Simulation summary

Compound, Case, Functional, Remark, Energy of the product minus that of the free molecule plus the empty glass [eV]
InGaZnO4 with an amorphous structure, "reaction Ga-O + CH3OH → Ga-OCH3 + H-O of one molecule with one Ga-O bond, at one 1.84 Å bond selected for low product energy, attacked Ga coordinated by 4 O, leaving O by 2 Ga and 1 Zn, its other bonds at 111° and 123° to the breaking bond", rev-vdW-DF2 on r2SCAN+rVV10 geometries, the same calculation in r2SCAN+rVV10 missed its lab check on reaction energies; a learned potential made the glass; other bonds change too; the search is unsure in glasses with a metal, 0.36